DFT results

Formula	Space group	System	Functional	Density of states within about 0.4 eV of the Fermi level [states/eV per atom]
Nb11W	Immm	P = 20 GPa	r2SCAN meta-GGA	1.167